Calculated properties

HSE06 run on Te2SO7 (Pmn21), (010) surface, ending in O over S (out of SO2), 2 O (out of SO2), O and 2 Te, from the bulk band edges finished: conduction band minimum below the vacuum level = 4.99 eV
HSE06 run on monoclinic lithium tetrachloroaluminate (LiAlCl₄) (P2₁/c), (001) slab, terminated by 2 Cl, with Li beneath, from the bulk band edges finished: conduction band minimum below the vacuum level = 1.83 eV
HSE06 run on rhombohedral ordered Ba₀.₈Ca₀.₂S (R3̄m), (101̄7) slab, terminated by a half layer of Ca, with S beneath, from the bulk band edges finished: conduction band minimum below the vacuum level = 1.74 eV
r2SCAN run on orthorhombic LaSiAs₃ (Pna2₁), (010) slab, As-terminated, with Si₂As beneath, from the bulk band edges finished: conduction band minimum below the vacuum level = 5.22 eV
r2SCAN run on Ba2BiTaO6 (C2/m), (111) surface, ending in O over O and O, from the bulk band edges finished: conduction band minimum below the vacuum level = 2.04 eV
HSE06 run on Tl2Se3 (C2/c), (001) surface, ending in Se over Se and Tl, from the bulk band edges finished: conduction band minimum below the vacuum level = 4.08 eV
HSE06 run on monoclinic Sr₂SiTe₂S₂ (P2₁/m), (104̄) slab, terminated by Sr₀.₅Te₀.₅ (out of Sr₂SiTe₂S₂), with a half layer of Sr₂SiTe₂S₂, Sr₁.₅SiTe₁.₅S₂ (out of Sr₂SiTe₂S₂) and Sr₂SiTe₂S₂ beneath, from the bulk band edges finished: conduction band minimum below the vacuum level = 1.92 eV
r²SCAN+U run on tetragonal Mn₂Ca₃Si₃O₁₂ (I4₁/a), (110) slab, terminated by a half layer of O, with 3 O beneath, from the bulk band edges finished: conduction band minimum below the vacuum level = 4.39 eV
HSE06 run on triclinic Na₂Ni(SeO₄)₂·2H₂O (P1̄), (001) slab, O₂H-terminated, with H beneath, from the bulk band edges finished: conduction band minimum below the vacuum level = 3.01 eV
r²SCAN+rVV10 run on rhombohedral In₄HgP₄S (R3m), (011̄20) slab, In₄P₄S-terminated, with Hg beneath, from the bulk band edges finished: conduction band minimum below the vacuum level = 4.84 eV
HSE06 run on tetragonal C₁₂H₁₆AgBF₄N₄O₂ (P4̄), (110) slab, terminated by H (out of HF), with N, C, CH and H₂N beneath, from the bulk band edges finished: conduction band minimum below the vacuum level = 0.99 eV
r2SCAN run on tetragonal ScInP₂O₈ (I4̄m2), (310) slab, terminated by O (out of InPO₂), with O, O, ScP and O beneath, from the bulk band edges finished: conduction band minimum below the vacuum level = 3.70 eV
HSE06 run on tetragonal CuBS₂ (I4̄2d), (102) slab, S-terminated, with Cu₂B₂S₂ beneath, from the bulk band edges finished: conduction band minimum below the vacuum level = 3.26 eV
r²SCAN+rVV10 run on orthorhombic AlNaK₂P₂ (Ibam), (010) slab, K-terminated, with P beneath, from the bulk band edges finished: conduction band minimum below the vacuum level = -0.13 eV
HSE06 run on CaIn2O4 (Fd-3m), (100) surface, ending in half a plane of Ca over 2 O, from the bulk band edges finished: conduction band minimum below the vacuum level = 2.97 eV
r2SCAN run on orthorhombic Zn₂CsHP₂O₈ (Cmce), (010) slab, terminated by a half layer of CsH, with O beneath, from the bulk band edges finished: conduction band minimum below the vacuum level = 1.08 eV
r2SCAN run on trigonal CsK₂ScP₂O₈ (P3̄m1), (011̄1) slab, terminated by a half layer of CsO₂, with K beneath, from the bulk band edges finished: conduction band minimum below the vacuum level = 0.88 eV
r2SCAN run on monoclinic BaCuSe₂O₆ (C2/c), (100) slab, O-terminated, with Se beneath, from the bulk band edges finished: conduction band minimum below the vacuum level = 4.04 eV
HSE06 run on tetragonal ordered Cd₀.₅Zn₀.₅S (I4̄2d), (001) slab, terminated by Zn (out of CdZn), with 2 S beneath, from the bulk band edges finished: conduction band minimum below the vacuum level = 3.79 eV
r2SCAN run on LaAg(SeO4)2 (P-1), (001) surface, ending in O over O and O, from the bulk band edges finished: conduction band minimum below the vacuum level = 4.03 eV
HSE06 run on orthorhombic GaBi₃O₆ (Cmc2₁), (010) slab, terminated by 2 O, with O beneath, from the bulk band edges finished: conduction band minimum below the vacuum level = 3.04 eV
HSE06 run on Ba2CrNbO6 (P63/mmc), (11-22) surface, ending in O (out of BaO3) over half a plane of BaO, O, Nb, BaO2 (out of BaO3), Cr, BaO3, Cr, BaO3, Nb, O, BaO, O, Nb, BaO3 and Cr, from the bulk band edges finished: conduction band minimum below the vacuum level = 2.29 eV
HSE06 run on hexagonal vanadium monoselenide (VSe) (P6₃/mmc), (101̄2) slab, Se-terminated, with 2 V beneath, from the bulk band edges finished: conduction band minimum below the vacuum level = 2.40 eV
r²SCAN+U run on monoclinic V₂CrRbO₇ (P2/c), (112̄) slab, terminated by a half layer of O, with a half layer of O and O beneath, from the bulk band edges finished: conduction band minimum below the vacuum level = 4.72 eV
r2SCAN run on triclinic Pd₃As₂O₈ (P1̄), (111̄) slab, O-terminated, with O and As beneath, from the bulk band edges finished: conduction band minimum below the vacuum level = 5.58 eV
r2SCAN run on α-Sr₂CuB₂O₆, (211̄) slab, terminated by O (out of BO₂), with O (out of BO), B (out of BO), BO (out of BO₂) and Sr₂O₂ beneath, from the bulk band edges finished: conduction band minimum below the vacuum level = 3.04 eV
r²SCAN+U run on Mg3Fe2O7 (Cmc21), (100) surface, ending in O over Fe, O and Mg, from the bulk band edges finished: conduction band minimum below the vacuum level = 6.15 eV
r2SCAN run on chalcopyrite silver aluminium sulfide, (102) slab, S-terminated, with Ag₂Al₂S₂ beneath, from the bulk band edges finished: conduction band minimum below the vacuum level = 3.91 eV
r2SCAN run on orthorhombic zinc diselenite (ZnSe₂O₅) (Pbcn), (001) slab, Se-terminated, with O beneath, from the bulk band edges finished: conduction band minimum below the vacuum level = 2.57 eV
HSE06 run on trigonal ordered Ge₀.₅Si₀.₅O₂ (P3₁21), (0001) slab, O-terminated, with Si beneath, from the bulk band edges finished: conduction band minimum below the vacuum level = 3.42 eV
HSE06 run on hexagonal Bi₃Ba₅ (P6₃/mcm), (0001) slab, terminated by a half layer of Ba, with Ba₃Bi₃ beneath, from the bulk band edges finished: conduction band minimum below the vacuum level = 1.96 eV
r2SCAN run on monoclinic zinc diarsenide, (110) slab, terminated by 2 Zn, with As beneath, from the bulk band edges finished: conduction band minimum below the vacuum level = 3.99 eV